Se1 Ta2 (space group P4/nmm) by rev-vdW-DF2 -> calculated density 12.92 g cm⁻³, density of states at the Fermi level 0.651 per eV per atom
ZrCu2Cd (space group Fm-3m) by r2SCAN -> calculated density 8.58 g cm⁻³, signed distance to the hull of all other phases (positive above) 2 meV per atom, atomization energy per atom 3.81 eV/atom, density of states at the Fermi level 0.33 per eV per atom
O5 Ta2 (space group C2/c) by HSE06 -> theoretical bandgap 3.90 eV; vs experimental value: O5 Ta2 (phase not stated): band gap 3.9 eV
Al23 Ge2 N36 Y11 (space group P1) by r2SCANh -> V/N 12.3 A^3/atom
Ni1 Pd3 Si4(012) surface (space group P2₁/m), spin-paired calculation by r2SCAN -> vacuum work function 4.79 eV
Cl28 Tl4 U1 Y7 (space group P1) by HSE06 -> theoretical lowest direct bandgap 2.51 eV, theoretical Eg^SOC 2.27 eV
Na3SrTaO5 (space group P-1) by DD-RSH-CAM with spin-orbit coupling -> theoretical bandgap 7.53 eV
Cs3 Sb4 (space group Cmcm) by r2SCAN -> V/N 49.4 A^3/atom